| crystal | case | method | remark | isotropic part of the ¹¹⁵In hyperfine tensor [MHz] | A<sub>min</sub>(¹¹⁵In) (hyperfine principal value of smallest magnitude) [MHz] | intermediate-magnitude principal value of the ¹¹⁵In hyperfine tensor [MHz] | ¹¹⁵In hyperfine coupling tensor principal component (largest in magnitude) [MHz] |
|---|---|---|---|---|---|---|---|
| glassy InGaZnO<sub>4</sub> | In atom (neighbours O at 2.08, 2.09, 2.17, 2.22, 2.25 and 2.29 Å; nearest metal Zn at 3.13 Å; 5.13 Å from the defect) at interstitial H (charge 0; as H on metal; nearest metals Zn at 1.7 Å, Zn at 1.7 Å, Ga at 3.1 Å, Ga at 3.2 Å and Zn at 3.4 Å) | LAK on r2SCAN geometries | a learned potential made the glass; the structure isn't a minimum in HSE06; the isotropic part lacks core polarization; this form is never the stable one in HSE06 | -27.6 | -26.8 | -27.7 | -28.2 |
| amorphous In-Ga-Zn oxide (In:Ga:Zn = 2:3:1) | In atom (neighbours O at 2.09, 2.11, 2.20, 2.25 and 2.32 Å; H at 2.00 Å; nearest metal In at 2.98 Å; 2.0 Å from the defect) at an O vacancy holding one H (charge 0; as H on metal; the missing O was bonded to 1 In and 2 Ga; nearest metals Ga at 1.8 Å, Ga at 1.9 Å, In at 2.2 Å, Ga at 3.5 Å and Ga at 3.8 Å) | r2SCAN | not checked against measurements; a learned potential made the glass; this method's Ga and In couplings were 30 to 70% too small in two measured radicals; the isotropic part lacks core polarization; this form is never the stable one in HSE06 | -111 | -104 | -113 | -117 |
| non-crystalline In–Ga–Zn oxide with [In]:[Ga]:[Zn] = 1:3:2 | In atom (neighbours O at 2.14, 2.24, 2.25, 2.28, 2.28 and 2.30 Å; nearest metal In at 3.33 Å; 5.19 Å from the defect) at an O vacancy holding one H (charge 0; as H on metal; the missing O was bonded to 2 Ga and 1 Zn; nearest metals Ga at 1.8 Å, Ga at 1.9 Å, Zn at 2.6 Å, Ga at 3.5 Å and Zn at 3.6 Å) | HSE06 on r2SCAN geometries | not checked against measurements; a learned potential made the glass; this method's Ga and In couplings were 30 to 70% too small in two measured radicals; the isotropic part lacks core polarization; this form is never the stable one in HSE06 | 53.5 | 52.6 | 52.7 | 55.1 |
| non-crystalline In–Ga–Zn oxide with [In]:[Ga]:[Zn] = 10:1:1 | In atom (neighbours O at 2.01, 2.11, 2.11 and 2.19 Å; nearest metal In at 3.05 Å; 2.18 Å from the defect) with the most spin in its sphere at an O vacancy (charge +1; the missing O was bonded to 4 In; nearest metals In at 2.2 Å, In at 2.2 Å, In at 2.3 Å, In at 2.3 Å and In at 3.4 Å) | r2SCAN | not checked against measurements; a learned potential made the glass; it may ionize in a larger cell; this method's Ga and In couplings were 30 to 70% too small in two measured radicals; the isotropic part lacks core polarization; this form is never the stable one in HSE06 | 1465 | 1419 | 1422 | 1555 |
| amorphous In-Ga-Zn oxide (In:Ga:Zn = 1:1:2) | In atom (neighbours O at 2.02, 2.05, 2.10, 2.13 and 2.33 Å; nearest metal Ga at 3.04 Å; 5.16 Å from the defect) at an O vacancy (charge +1; the missing O was bonded to 1 In, 1 Ga and 2 Zn; nearest metals Zn at 1.8 Å, In at 2.0 Å, Zn at 2.3 Å, Ga at 2.5 Å and Zn at 3.2 Å) | LAK on r2SCAN geometries | not checked against measurements; a learned potential made the glass; it may ionize in a larger cell; the isotropic part lacks core polarization; this form is never the stable one in HSE06 | 85.0 | 82.0 | 83.0 | 89.0 |
| non-crystalline In–Ga–Zn oxide with [In]:[Ga]:[Zn] = 4:1:1 | In atom (neighbours O at 2.05, 2.09 and 2.14 Å; nearest metal Zn at 3.14 Å; 1.86 Å from the defect) with the most spin in its sphere at an O vacancy holding one H (charge 0; as H on metal; the missing O was bonded to 1 In and 2 Ga; nearest metals In at 1.9 Å, Zn at 2.0 Å, In at 2.4 Å, In at 2.5 Å and Ga at 3.4 Å) | HSE06 on r2SCAN geometries | not checked against measurements; a learned potential made the glass; the structure isn't a minimum in HSE06; this method's Ga and In couplings were 30 to 70% too small in two measured radicals; the isotropic part lacks core polarization; this form is never the stable one in HSE06 | 3703 | 3598 | 3606 | 3906 |
| amorphous In-Ga-Zn oxide (In:Ga:Zn = 2:1:1) | In atom (neighbours O at 2.05, 2.05, 2.15, 2.16 and 2.29 Å; nearest metal Zn at 2.98 Å; 5.14 Å from the defect) at an O vacancy (charge +1; the missing O was bonded to 2 In and 1 Ga; nearest metals Ga at 1.8 Å, In at 2.1 Å, In at 2.4 Å, In at 2.8 Å and Ga at 3.4 Å) | r2SCAN | not checked against measurements; a learned potential made the glass; this method's Ga and In couplings were 30 to 70% too small in two measured radicals; the isotropic part lacks core polarization; this form is never the stable one in HSE06 | 77.9 | 75.7 | 75.8 | 82.4 |
| non-crystalline In–Ga–Zn oxide with [In]:[Ga]:[Zn] = 5:1:6 | In atom (neighbours O at 2.11, 2.14, 2.16, 2.20, 2.26 and 2.28 Å; nearest metal Zn at 2.90 Å; 5.02 Å from the defect) at an O vacancy (charge +1; the missing O was bonded to 1 In, 1 Ga and 1 Zn; nearest metals Zn at 1.7 Å, Ga at 1.9 Å, In at 2.7 Å, Zn at 3.3 Å and Zn at 3.3 Å) | LAK on r2SCAN geometries | not checked against measurements; a learned potential made the glass; it may ionize in a larger cell; the isotropic part lacks core polarization; this form is never the stable one in HSE06 | 86.4 | 82.1 | 82.4 | 94.7 |
| non-crystalline In-Ga oxide of metal composition In:Ga = 1:2 | In atom (neighbours O at 2.04, 2.09, 2.17, 2.17 and 2.25 Å; nearest metal Ga at 3.14 Å; 4.07 Å from the defect) at interstitial H (charge 0; as H on metal; nearest metals Ga at 2.0 Å, Ga at 2.7 Å, Ga at 2.8 Å, Ga at 3.0 Å and Ga at 3.1 Å) | LAK on r2SCAN geometries | a learned potential made the glass; the isotropic part lacks core polarization; this form is never the stable one in HSE06 | 44.0 | 41.9 | 42.1 | 47.9 |